With HSE06 hybrid DFT, we obtain for an Al vacancy near the heterointerface of Al0.25Ga0.75N grown pseudomorphically on GaN(0001) (3.5 Å into the Al0.25Ga0.75N from interface 2, the N face, (000-1), of GaN against Al0.25Ga0.75N, at a site bonded to 4 N) (remark: one site in one model; the defect moves or rebonds away from this site; this method missed its lab check; includes rebonding) a ΔQ (+3/0) of 11.5 amu^½ Å.
With DD-r²SCAN, we obtain for the Pt-Ge pair (Pt_{Si}–Ge_{Si}) in diamond cubic silicon (Fd-3m) (net spin 0 μB at charge 0 and 1 μB at charge -1) (remark: the spin is unsure; the pair isn't bound at some charges) a ΔQ (0/-1) of 3.02 amu^½ Å and a largest single-atom relaxation between charge states 0 and -1 of 0.19 Å.